formula	space group	case	method	remark	result
trigonal Al2 As2 Ga1 N1	P3m1	-	PET-MAD-S 1.6 (machine-learned potential)	-	min. optical phonon freq. at Γ (imag. as negative) 63.65 cm⁻¹
rhombohedral Co3 Fe2 Pd3	R3̄m	-	DFT (PBEsol)	-	ΔHf 0.10 eV per atom
hexagonal phosphorus pentafluoride	P6₃/mmc	-	PBEsol+D3(BJ)	doubtful	orientationally averaged effective hole mass (harmonic average) 7.369 m0
rhombohedral potassium niobate	R3m	+2% axial strain along [112̄0] at fixed cross-section	DFT (PBEsol)	-	E_strain 3.221 meV per atom; uniaxial stress (tension positive) 4.300 GPa
MgZnO2	P3m1	P3m1 order with 33% unlike pairs	PBEsol+D3	-	ΔHf -2.16 eV per atom
tetragonal Fe1 Ge1 Ni3 Zn3	P4mm	-	DFT (PBEsol)	-	cell volume per atom 12.1 Å^3/atom
rhombohedral Al1 As1 Ga1 Sb1	R3m	under biaxial strain of -1% in the (0001) plane	PBE+D3(BJ)	-	E_strain 2.109 meV per atom; average of the two in-plane principal stresses (tension taken as positive) -1.313 GPa
rhombohedral ordered Sn₀.₁₂₅Si₀.₈₇₅	R3m	+2% biaxial (0001) strain at constant perpendicular cell length	DFT (PBE)	-	E_strain 9.970 meV per atom; average of the two in-plane principal stresses (tension taken as positive) 3.523 GPa